Calculated properties

Within r²SCAN+rVV10, orthorhombic C<sub>2</sub>H<sub>6</sub>Br<sub>3</sub>InSe (Pnma) is found to have a calculated E<sub>g</sub> (direct) of 3.57 eV.
orthorhombic HfNb<sub>11</sub> (Cmmm) was studied in r2SCAN, where its 450 nm reflectance equals 55 %, its 550 nm reflectance equals 50 %, its 633 nm reflectance equals 56 % and its 650 nm reflectance equals 58 %.
Within r²SCAN shifted to the HSE06 gap, trigonal RbNaTeF<sub>6</sub> (P312) is found to have a n<sub>⊥c</sub> (λ = 589 nm) of 1.54 and a refractive index n<sub>c</sub> at 589 nm of 1.53.
hexagonal ZrZn<sub>2</sub> (P6<sub>3</sub>/mmc) was studied in r2SCAN, where its perceptual lightness L* equals 74, its CIELAB red-green coordinate a* equals 1, its b* equals 0.00 and its CIELAB chroma C* equals 1.
cubic NaBa<sub>4</sub>U<sub>3</sub>O<sub>12</sub> (Im-3m) was studied in r²SCAN+U, where its magnetic moment per atom equals 0.00 μ_B/atom.
Within r²SCAN+U, Ca3Fe2(SeO3)6 (R-3c) is found to have a main component V<sub>zz</sub> of the EFG tensor at Ca of 1.77 ×10²¹ V/m², a Ca quadrupolar asymmetry parameter η<sub>Q</sub> of 0.43, a Ca quadrupolar coupling constant C<sub>Q</sub> (absolute value) of 1.75 MHz, a highest Ca NQR frequency of 0.368 MHz, a main component V<sub>zz</sub> of the EFG tensor at Se of -36.3 ×10²¹ V/m² and a Se quadrupolar asymmetry parameter η<sub>Q</sub> of 0.15.
Mn3TiS6 (R3) was studied in r2SCAN, where its DOS at the Fermi level equals 0.25 per eV per atom.
Within r2SCAN, tetragonal Ag2MgSiTe4 (I-42m) is found to have a r2SCAN-calculated gap in the absence of spin-orbit effects of 1.02 eV.
orthorhombic ScTi<sub>2</sub>Sn (Cmcm) was studied in r2SCAN, where its stiffness coefficient c<sub>11</sub> equals 134 GPa, its stiffness coefficient c<sub>12</sub> equals 55.0 GPa, its stiffness coefficient c<sub>13</sub> equals 84.3 GPa, its stiffness coefficient c<sub>22</sub> equals 187 GPa, its stiffness coefficient c<sub>23</sub> equals 55.4 GPa and its stiffness coefficient c<sub>33</sub> equals 129 GPa.
The 119Sn Mössbauer spectrum of Ba2Au4GaSn3 (P-4m2) was studied in r2SCAN, where its site-averaged isomer shift δ<sub>IS</sub> (CaSnO<sub>3</sub> or SnO<sub>2</sub> reference) equals 2.00 mm/s.
Within r²SCAN+U, triclinic MgMo<sub>2</sub>O<sub>2</sub>(PO<sub>4</sub>)<sub>2</sub> (P1) is found to have a c-axis hole mass m<sub>h</sub>,c of 0.30 m_0 and a hole effective mass at 30° from [110] of 27 m_0.
orthorhombic CoRuP (Pnma) was studied in r2SCAN, where its formation energy equals -0.49 eV per atom.